Calculated properties

Crystal & Space group & Case & Method & Remark & Result \\
\hline
AsSeCl & - & neutral missing Cl atom in a sheet, 36-atom supercell & hybrid DFT (HSE06) & doubtful & conduction band minimum below the vacuum level 4.3 eV \\
K5PdO2Br & P4/mmm & neutral Br-on-Pd antisite, 36-atom cell & DFT (PBEsol) & - & calculated largest E$_g$ near the Fermi energy 0.363 eV; calculated highest occupied to lowest unoccupied eigenvalue gap 0.000 eV \\
FePd$_6$Au$_5$(0 1 0) surface & Cmmm & thickness t = 11.9 Å & hybrid DFT (HSE06) & - & N(E) within ~0.2 eV of E$_F$ 0.256 states/eV per atom; degree of spin polarisation around E$_F$ -17.09 %; largest atomic spin magnetic moment 3.863 μB \\
IrNi$_4$ & - & (100) film, parent-cubic {310} orientation, thickness of about 8 Å, with replacement of the outermost nickel by iron & vdW-DF-cx & - & WF 4.2 eV \\
MgCd$_2$S$_2$Te(11$\bar{2}$0) surface & P3m1 & thickness t = 6.4 Å & hybrid DFT (HSE06) & - & γ$_{surf}$ 0.3 J/m² \\
Ge$_9$C(1 0 0) surface & Imm2 & thickness t = 5.8 Å & DFT (r2SCAN) & - & γ$_{surf}$ 1.0 J/m² \\
Ba$_3$Ag$_2$Sn$_2$ & - & (001) film, slab thickness of about 8 Å, indexed in the ordered cell, Sn atoms nearest the surface replaced with Pb & HSEsol & - & calculated band-gap energy 0.0 eV \\
Sc$_8$Si$_3$Te$_4$Se & R$\bar{3}$m & neutral Te on the Si site, 32-atom simulation cell, with respect to the elemental phases & hybrid DFT (HSE06) & doubtful: it includes the strain energy of another functional's geometry & formation enthalpy -0.8 eV \\
Rb$_3$Mn$_2$Br$_7$ & I4/mmm & neutral missing Mn atom, 24-atom supercell & DFT (r2SCAN) & not the ground state & total spin magnetic moment of the cell 13 μB; largest atomic spin magnetic moment 4.315 μB \\
Ag2InBS4 & I-4 & (100) surface, 11.1 Å film & HISS & - & calculated band-gap energy 2.7 eV \\
HfTa2Ge2 & P4/mbm & - & DFT (r2SCAN) & - & mean atomic volume 17 Å³ per atom \\
Ca$_3$La$_2$(11$\bar{2}$0) surface & R$\bar{3}$m & thickness t = 5.6 Å & DFT (r2SCAN) & - & γ$_{surf}$ 0.7 J/m² \\